| crystal | method | remark | D(E) averaged from about 0.2 eV below to about 0.2 eV above E_F [states/eV per atom] |
|---|---|---|---|
| T′-La₂PdO₄ | DFT-PBE | doubtful | 0.353 |